First-principles data

r2SCAN with hybrid band edges predicts that an amorphous B2Ba2O5 gate dielectric on GaN (remark: a learned potential made the glass) has a hole barrier of 0.717 eV. r2SCAN with hybrid band edges predicts that amorphous Ta0.9Nb0.1O2.5 on Si (remark: a learned potential made the glass; this method failed its lab check) has an electron barrier of 0.449 eV and a hole barrier of 3.884 eV. r2SCAN with HSE06 band edges predicts that a largely disordered AgRe/amorphous ZrO2 gate stack, interfacial oxygen 7 nm⁻² (remark: a learned potential made the glass; doubtful) has a hole barrier of 2.651 eV. r2SCAN+rVV10 gives P6/mmm YCu5(0001) on Pm-3m Ni3Ge(111) a work of separation of 3.57 J/m², a shortest distance across of 2.48 Å and a contact potential of -0.93 eV. r2SCAN with HSE06 band edges predicts that the GaP(110)/Yb3Si5 interface (remark: this method failed a lab check: a barrier's change between two contacts on one III–V crystal; this method failed a lab check: a barrier's change between two nitrides or other such compounds on Si or Ge) has an electron barrier of 1.27 eV and a hole barrier of 0.97 eV. r2SCAN+rVV10 with HSE06 band edges gives the HfZrO4(101) (P-1) [baddeleyite (-101)]/BaTe2(112) (I4/mcm) heterointerface a valence offset (film less substrate) of -3.42 eV and a conduction offset (film less substrate) of 0.86 eV. r2SCAN+rVV10 gives Al(001)/B-terminated TiB2(0001) (aluminium diboride type) a work of separation of 3.69 J/m², a work of adhesion (at most twice the metal's surface energy) of 2.39 J/m², a contact angle of 0 degrees and a spacing of 1.89 Å. r2SCAN+rVV10 predicts that Ag3PS4(110) (Pmn21) deposited on GdVO4(110) (I41/amd) has a work of separation of 0.52 J/m², a shortest distance across of 2.33 Å and an interface dipole of 0.18 eV. r2SCAN+rVV10 gives LaH2(110) (Fm-3m) deposited on ZnO(11-20) (P63mc) a shortest distance across of 1.71 Å and an interface dipole of -2.44 eV. r2SCAN with HSE06 band edges predicts that Pt2Sn3 on 4H-SiC(0001) (remark: this method failed its lab check) has an electron barrier of 1.51 eV and a hole barrier of 1.62 eV. r2SCAN+rVV10 gives Zr3GeO8(001) (I-42m) deposited on Si2N2O(110) (Cmc21) a work of separation of 2.69 J/m², a shortest distance across of 1.66 Å and an interface dipole of -0.54 eV. r2SCAN+rVV10 gives YScO3(100) (Pnma) deposited on RuO2(100) (P42/mnm) (remark: an idealized interface; this method failed its lab check) an inverse interface capacitance with frozen ions of 0.8 m²/F and an added equivalent oxide thickness with frozen ions of 0.3 Å. r2SCAN with HSE06 band edges gives a W3Be/amorphous SiO2 gate stack (remark: a learned potential made the glass; doubtful) a hole barrier of 5.168 eV. r2SCAN+rVV10 predicts that In(101) (I4/mmm) deposited on Bi2O3(010) (P21/c) has a shortest distance across of 2.16 Å and an interface dipole of 0.66 eV. dielectric-dependent PBE0 predicts that amorphous Si0.8Ba0.2O1.8 on 4H-SiC (remark: a learned potential made the glass) has a computed insulator gap of 7.852 eV. r2SCAN+rVV10 gives Pm-3m BaNbO3(100) on I41/amd ZrSiO4(110) (remark: this method failed a lab check: work of separation) a work of separation of 1.16 J/m². r2SCAN+rVV10 predicts that TaNi3(001) (Pmmn) deposited on SnSe(010) (Cmcm) has a shortest distance across of 2.40 Å and an interface dipole of 1.00 eV. r2SCAN with HSE06 band edges gives the SiGe(110)/TaRh3 interface (remark: this method failed its lab check) an electron barrier of 0.82 eV and a hole barrier of 0.22 eV. r²SCAN predicts that Ta2Si on c-BN(001) has an interface energy of 4.47 J/m². r2SCAN with hybrid band edges predicts that an amorphous Si0.6Pr0.4O1.8 gate dielectric on GaN (remark: a learned potential made the glass; this method failed a lab check: barrier for electrons; 4f levels left out) has an electron barrier of 2.845 eV. r2SCAN+rVV10 gives CuI(110) (F-43m) deposited on SiC(110) (F-43m) a work of separation of 1.12 J/m², a shortest distance across of 1.94 Å and an interface dipole of -0.80 eV. r2SCAN+rVV10 gives MgAu(110) (Pm-3m) deposited on KNbO3(010) (Amm2) (remark: this method failed a lab check: work of separation) a work of separation of 1.34 J/m². r2SCAN+rVV10 with HSE06 band edges gives 1L WSSe (S side down) supported on Cd(0001) (remark: this method failed a lab check: a barrier's change between two contacts, against spectra) an electron barrier of 0.247 eV and a hole barrier of 1.683 eV. r2SCAN+rVV10 gives Li(110) on YOF(0001) (rhombohedral oxyfluoride structure) a spacing of 1.70 Å.